Calculations on the indium-nickel pair (In_Si–Niᵢ) in silicon (charge 0, spin 1/2, about Cs symmetry, nucleus: Ni with 5 Si at 2.27 to 2.37 Å and 1 In at 2.53 Å, part of the defect and with the most spin) with r2SCAN on HSE06 geometries (remark: not checked against measurements) yield a ⁶¹Ni quadrupole coupling constant of -4.75 MHz. Calculations on N on O's site with added H near the interface of amorphous Al2O3 on amorphous InGa3Zn2O8 (6.3 Å into the amorphous InGa3Zn2O8 from interface 1) with HSE06 (remark: one site in one model; this method missed its lab check) yield an isotropic N-14 hyperfine coupling constant of the atom with the largest spin density, charge state +3 of 37.7 MHz. With PBEsol on r2SCAN+rVV10 geometries, we obtain for a free-standing Hf₀.₅Zr₀.₅O₂ slab (parent phase: monoclinic P21/c, orientation: (010), cation layers: 5) (Hf and Zr in alternate planes, bare) (remark: not checked against measurements) a surface energy per unit area (mean of both faces) of 1.40 J m-2, a ΔE vs. bulk monoclinic (P21/c) of 465.0 meV per cation and a magnitude of the vacuum potential step across the slab of 0.01 eV. Calculations on the reaction Ti(HN(CH3)2)CpN* → TiCpN* + HN(CH3)2* on N/Ti-terminated TiN(100) with r2SCAN+rVV10//rev-vdW-DF2 (remark: the same calculation in rev-vdW-DF2 missed its lab check) yield an E_a from the adsorbed reactant of 1.10 eV. With HSE06, we obtain for a C atom (bonded to 4 Si at 1.79 to 1.86 Å; 2.5 Å from the defect's centre; 1.6 Å into the 4H-SiC from the interface at the Si face (0001) of 4H-SiC) at a C dangling bond (backed by three Si, a C adatom over a second-layer C) with N in place of the C (charge -1; spin moment 1 μB; 0.3 Å into the amorphous SiO2 from the interface at the Si face (0001) of 4H-SiC) in a stack of SiO₂ on the basal planes of 4H-SiC (remark: one small model of the interface; its carriers may lie in a trap of the stack's own; atoms move off their sites) a q_IAO(C) in the ground state of -1.12 e. With detailed balance with unit sticking on rev-vdW-DF2, we obtain for CO₂ adsorbed on Al/Cu-terminated θ-CuAl₂(101) (remark: this method missed its lab check on binding energies) a log10 k_des (s⁻¹) at 200 °C of 8.8, a log10 k_des (s⁻¹) at 300 °C of 10.1 and a log10 k_des (s⁻¹) at 400 °C of 11.0. Calculations on the zinc-hydrogen pair (Zn_In–Hᵢ) in bixbyite indium oxide (Ia-3) (on the In site with 6 O neighbours at a mean 2.19 Å, net spin 1 μB at charge +1 and 0 μB at charge 0, in a metastable form at charge +1) with DD-r2SCAN (remark: the host also self-traps holes; such values missed their lab check) yield an E_em for hole capture at q = 0 (vertical, if radiative) of 0.11 eV and an optical ionization energy (vertical) for hole detrapping from charge +1 of 2.23 eV. With r2SCAN+rVV10, we obtain for Ti-alloyed polar Pca2₁ ZrO₂ with Ti on 12.5% of cation sites ((111) film at -2% biaxial strain, one quasi-random Zr28Ti4O64 cell, uniform polarization reversal through the tetragonal structure) (remark: not checked against measurements; the tetragonal structure is distorted) a ferroelectric switching barrier of 28.0 meV per formula unit, an E_reversed − E_initial (dopants fixed in place) of -2.2 meV per formula unit, a half of the polarisation reversal 2P_s along the c-axis of 58.3 μC cm⁻² and a projection of the spontaneous electric polarisation onto the film normal of 34.8 μC cm⁻².